optB88-vdW gives neutral V_Si (site 4 of 7) in SnSi7C2 in Cm (supercell size: 30 atoms) (remark: doubtful: a missing or small moment may come from starting with too little spin, or none) a mean density of states in a window of roughly ±0.4 eV centred on E_F of 0.199 states/eV per atom.